[PBEsol on r2SCAN geometries] Na atom dissolved interstitially in amorphous Ta4N5, relaxed from the largest voids, site-averaged (remark: the same calculation in r2SCAN missed its lab check; a learned potential made the glass; the glass settled further at some sites; an estimate, as the glass settled further at some sites; single hops understate the barrier to diffusion): E_sol(TS) of the lowest-barrier hop, ref. bulk Na = 2.12 eV